At the DFT (PBEsol) level, an ordered Hf0.5Ti0.5O2(001) slab (P21) (5.0 Å film) shows an electron affinity of 2.02 eV.
At the DFT (PBEsol) level, NaLi2N3O6 (Imm2) shows a static permittivity of 10.9.
According to DFT (PBE), substitutional Ni on the Mn site (Ni_Mn) in AlB2-type manganese diboride (P6/mmm) (1 in 8) has a substitution energy of 1.67 eV.
According to PBE+D3(BJ), Hf3S5Se (R3) has an energy of formation of -1.64 eV per atom.